Calculated properties

According to vdW-DF, Mg6CdZnO8 (space group C2/m) (+2.25% uniaxial strain along [100]) has a hole mass (harmonic mean over directions) of 1.102 m_e, an energy relative to the unstrained cell of 4.366 meV/atom and a uniaxial stress, positive in tension of 5.760 GPa.